Simulation summary

At the GFN1-xTB (tight binding) level, spinel LiS4Ti2 shows a calculated energy gap of 0.0 eV.

At the PBE level, HgSe6SiW6 in P-6, No. 174 shows a calculated energy gap of 0.0 eV.

According to AM05, CoHfW in Fmmm, No. 69 (+1.5% isotropic strain within the (100) plane) has a calculated energy gap of 0.0 eV.

According to PBEsol+D3, In2GaAs3 in P3m1 has a calculated energy gap of 0.0 eV.